DFT results

HSE06 + SOC gives La₄N₂S₃ in Pnnm an equilibrium electron-hole pair density of the undoped crystal at 900 K of 8.6e+14 cm⁻³.

r2SCAN + SOC gives BBa₂N₃Sr in P4/mmm (remark: The undoped crystal's own electrons and holes change the coefficient by 10 μV/K or more up to 10¹⁸ per cm³ at 900 K, and the second set's often at heavier doping and lower temperature too. Those values hang on the gap, and on giving electrons and holes the same relaxation time. r2SCAN usually makes a gap too narrow. HSE06 gives these bands a gap of 1.80 eV) an equilibrium electron-hole pair density of the undoped crystal at 600 K of 1.6e+15 cm⁻³ and an equilibrium electron-hole pair density of the undoped crystal at 900 K of 1.3e+17 cm⁻³.

r2SCAN + SOC gives B₂C₂La in P4/mbm (remark: The undoped crystal's own electrons and holes change the coefficient by 10 μV/K or more up to 10²¹ per cm³ at 300 K, up to 10²¹ at 600 K and up to 10²¹ at 900 K, and the second set's often at heavier doping and lower temperature too. Those values, of which some even have their sign reversed, hang on the overlap, and on giving electrons and holes the same relaxation time. r2SCAN can close a real gap) an equilibrium electron-hole pair density of the undoped crystal at 300 K of 3.4e+21 cm⁻³, an equilibrium electron-hole pair density of the undoped crystal at 600 K of 3.4e+21 cm⁻³ and an equilibrium electron-hole pair density of the undoped crystal at 900 K of 3.5e+21 cm⁻³.

r2SCAN + SOC predicts that AsClHg₃S₄ in P6₃mc has an equilibrium electron-hole pair density of the undoped crystal at 900 K of 3.1e+15 cm⁻³.

r2SCAN + SOC gives half-Heusler BiRhZr (remark: The undoped crystal's own electrons and holes change the coefficient by 10 μV/K or more up to 10¹⁸ per cm³ at 900 K, and the second set's often at heavier doping and lower temperature too. Those values hang on the gap, and on giving electrons and holes the same relaxation time. HSE06 gives these bands a gap of 1.25 eV) an equilibrium electron-hole pair density of the undoped crystal at 600 K of 7.8e+15 cm⁻³ and an equilibrium electron-hole pair density of the undoped crystal at 900 K of 4.6e+17 cm⁻³.

r2SCAN + SOC predicts that Ag₂O₉Ti₄ in C2/m has an equilibrium electron-hole pair density of the undoped crystal at 900 K of 4.6e+15 cm⁻³.

HSE06 + SOC predicts that GeSb₂Se₄ in R3m has an equilibrium electron-hole pair density of the undoped crystal at 300 K of 8.2e+17 cm⁻³, an equilibrium electron-hole pair density of the undoped crystal at 600 K of 6.3e+18 cm⁻³ and an equilibrium electron-hole pair density of the undoped crystal at 900 K of 2e+19 cm⁻³.

r2SCAN + SOC predicts that CaO₆Pb₂U in P2₁/c has an equilibrium electron-hole pair density of the undoped crystal at 900 K of 3.4e+16 cm⁻³.

r2SCAN + SOC gives HoInMg in P6̄2m (remark: The undoped crystal's own electrons and holes change the coefficient by 10 μV/K or more up to 10²⁰ per cm³ at 300 K, up to 10²¹ at 600 K and up to 10²¹ at 900 K, and the second set's often at heavier doping and lower temperature too. Those values, of which some even have their sign reversed, hang on the overlap, and on giving electrons and holes the same relaxation time. r2SCAN can close a real gap. In the DFT code and without spin-orbit coupling, HSE06 gives these bands no gap) an equilibrium electron-hole pair density of the undoped crystal at 300 K of 3.6e+20 cm⁻³, an equilibrium electron-hole pair density of the undoped crystal at 600 K of 4e+20 cm⁻³ and an equilibrium electron-hole pair density of the undoped crystal at 900 K of 4.9e+20 cm⁻³.

r2SCAN + SOC gives Ag₂Ge₂Sr in I4/mmm (remark: The undoped crystal's own electrons and holes change the coefficient by 10 μV/K or more up to 10²⁰ per cm³ at 300 K, up to 10²¹ at 600 K and up to 10²¹ at 900 K, and the second set's often at heavier doping and lower temperature too. Those values hang on the overlap, and on giving electrons and holes the same relaxation time. r2SCAN can close a real gap) an equilibrium electron-hole pair density of the undoped crystal at 300 K of 6.2e+21 cm⁻³, an equilibrium electron-hole pair density of the undoped crystal at 600 K of 6.2e+21 cm⁻³ and an equilibrium electron-hole pair density of the undoped crystal at 900 K of 6.2e+21 cm⁻³.

r2SCAN + SOC predicts that MoS₄W in P3̄m1 (remark: The undoped crystal's own electrons and holes change the coefficient by 10 μV/K or more up to 10¹⁸ per cm³ at 900 K, and the second set's often at heavier doping and lower temperature too. Those values hang on the gap, and on giving electrons and holes the same relaxation time. r2SCAN usually makes a gap too narrow. HSE06 gives these bands a gap of 1.33 eV) has an equilibrium electron-hole pair density of the undoped crystal at 600 K of 1.1e+16 cm⁻³ and an equilibrium electron-hole pair density of the undoped crystal at 900 K of 4.4e+17 cm⁻³.

HSE06 + SOC predicts that CuS₂SeSnY in Cmcm has an equilibrium electron-hole pair density of the undoped crystal at 900 K of 8.1e+15 cm⁻³.

r2SCAN + SOC predicts that Cd₂PSb₃Sn₂ in C2 (remark: The undoped crystal's own electrons and holes change the coefficient by 10 μV/K or more up to 10¹⁸ per cm³ at 300 K, up to 10¹⁹ at 600 K and up to 10²⁰ at 900 K, and the second set's often at heavier doping and lower temperature too. Those values, of which some even have their sign reversed, hang on the gap, and on giving electrons and holes the same relaxation time. r2SCAN usually makes a gap too narrow. HSE06 gives these bands a gap of 0.26 eV) has an equilibrium electron-hole pair density of the undoped crystal at 300 K of 2.7e+17 cm⁻³, an equilibrium electron-hole pair density of the undoped crystal at 600 K of 1.5e+18 cm⁻³ and an equilibrium electron-hole pair density of the undoped crystal at 900 K of 5.3e+18 cm⁻³.

r2SCAN + SOC gives O₂Sc₂Te in I4/mmm (remark: The undoped crystal's own electrons and holes change the coefficient by 10 μV/K or more up to 10¹⁹ per cm³ at 600 K and up to 10²⁰ at 900 K, and the second set's often at heavier doping and lower temperature too. Those values hang on the gap, and on giving electrons and holes the same relaxation time. r2SCAN usually makes a gap too narrow. HSE06 gives these bands a gap of 0.55 eV) an equilibrium electron-hole pair density of the undoped crystal at 300 K of 1.2e+17 cm⁻³, an equilibrium electron-hole pair density of the undoped crystal at 600 K of 9.3e+18 cm⁻³ and an equilibrium electron-hole pair density of the undoped crystal at 900 K of 4.6e+19 cm⁻³.

r2SCAN + SOC predicts that Ge₃Si₁₃ in P1 (remark: The undoped crystal's own electrons and holes change the coefficient by 10 μV/K or more up to 10¹⁹ per cm³ at 900 K, and the second set's often at heavier doping and lower temperature too. Those values hang on the gap, and on giving electrons and holes the same relaxation time. r2SCAN usually makes a gap too narrow. HSE06 gives these bands a gap of 1.06 eV) has an equilibrium electron-hole pair density of the undoped crystal at 600 K of 6.4e+16 cm⁻³ and an equilibrium electron-hole pair density of the undoped crystal at 900 K of 1.3e+18 cm⁻³.

r2SCAN + SOC predicts that SC16 AsGa in Pa3̄ (remark: The undoped crystal's own electrons and holes change the coefficient by 10 μV/K or more up to 10¹⁹ per cm³ at 300 K, up to 10¹⁹ at 600 K and up to 10²⁰ at 900 K, and the second set's often at heavier doping and lower temperature too. Those values, of which some even have their sign reversed, hang on the gap, and on giving electrons and holes the same relaxation time. r2SCAN can close a real gap) has an equilibrium electron-hole pair density of the undoped crystal at 300 K of 1.3e+18 cm⁻³, an equilibrium electron-hole pair density of the undoped crystal at 600 K of 4.8e+18 cm⁻³ and an equilibrium electron-hole pair density of the undoped crystal at 900 K of 1.3e+19 cm⁻³.

r2SCAN + SOC predicts that AlB2-type HfB2 in P6/mmm (remark: The undoped crystal's own electrons and holes change the coefficient by 10 μV/K or more up to 10²¹ per cm³ at 300 K, up to 10²¹ at 600 K and up to 10²¹ at 900 K, and the second set's often at heavier doping and lower temperature too. Those values, of which some even have their sign reversed, hang on the overlap, and on giving electrons and holes the same relaxation time. r2SCAN can close a real gap. HSE06 gives these bands no gap) has an equilibrium electron-hole pair density of the undoped crystal at 300 K of 1.4e+21 cm⁻³, an equilibrium electron-hole pair density of the undoped crystal at 600 K of 1.4e+21 cm⁻³ and an equilibrium electron-hole pair density of the undoped crystal at 900 K of 1.4e+21 cm⁻³.

HSE06 + SOC gives YAl3C3 in P63/mmc an equilibrium electron-hole pair density of the undoped crystal at 300 K of 1.2e+14 cm⁻³, an equilibrium electron-hole pair density of the undoped crystal at 600 K of 1.2e+17 cm⁻³ and an equilibrium electron-hole pair density of the undoped crystal at 900 K of 1.7e+18 cm⁻³.

r2SCAN + SOC gives NiP₄Si₃ in I4̄2m (remark: The undoped crystal's own electrons and holes change the coefficient by 10 μV/K or more up to 10¹⁹ per cm³ at 600 K and up to 10²⁰ at 900 K, and the second set's often at heavier doping and lower temperature too. Those values hang on the gap, and on giving electrons and holes the same relaxation time. r2SCAN usually makes a gap too narrow. HSE06 gives these bands a gap of 0.90 eV) an equilibrium electron-hole pair density of the undoped crystal at 300 K of 6.3e+15 cm⁻³, an equilibrium electron-hole pair density of the undoped crystal at 600 K of 1.5e+18 cm⁻³ and an equilibrium electron-hole pair density of the undoped crystal at 900 K of 1.4e+19 cm⁻³.

r2SCAN + SOC predicts that BaAg2SiTe3S in Cm (remark: The undoped crystal's own electrons and holes change the coefficient by 10 μV/K or more up to 10¹⁸ per cm³ at 900 K, and the second set's often at heavier doping and lower temperature too. Those values hang on the gap, and on giving electrons and holes the same relaxation time. r2SCAN usually makes a gap too narrow. HSE06 gives these bands a gap of 1.28 eV) has an equilibrium electron-hole pair density of the undoped crystal at 600 K of 6.2e+15 cm⁻³ and an equilibrium electron-hole pair density of the undoped crystal at 900 K of 2e+17 cm⁻³.

HSE06 + SOC predicts that AsSe₂ in C2/m has an equilibrium electron-hole pair density of the undoped crystal at 600 K of 2.1e+15 cm⁻³ and an equilibrium electron-hole pair density of the undoped crystal at 900 K of 1.4e+17 cm⁻³.

r2SCAN + SOC gives As₂BaIn₂ in P2/m (remark: The undoped crystal's own electrons and holes change the coefficient by 10 μV/K or more up to 10¹⁸ per cm³ at 600 K and up to 10¹⁹ at 900 K, and the second set's often at heavier doping and lower temperature too. Those values hang on the gap, and on giving electrons and holes the same relaxation time. r2SCAN usually makes a gap too narrow. HSE06 gives these bands a gap of 0.67 eV) an equilibrium electron-hole pair density of the undoped crystal at 300 K of 2.3e+14 cm⁻³, an equilibrium electron-hole pair density of the undoped crystal at 600 K of 9.3e+16 cm⁻³ and an equilibrium electron-hole pair density of the undoped crystal at 900 K of 1e+18 cm⁻³.

HSE06 + SOC gives delafossite-type CuN₂Nb an equilibrium electron-hole pair density of the undoped crystal at 600 K of 8e+14 cm⁻³ and an equilibrium electron-hole pair density of the undoped crystal at 900 K of 8e+16 cm⁻³.

HSE06 + SOC predicts that AlTaS4 in P2/m has an equilibrium electron-hole pair density of the undoped crystal at 300 K of 3.2e+14 cm⁻³, an equilibrium electron-hole pair density of the undoped crystal at 600 K of 2.9e+17 cm⁻³ and an equilibrium electron-hole pair density of the undoped crystal at 900 K of 3.9e+18 cm⁻³.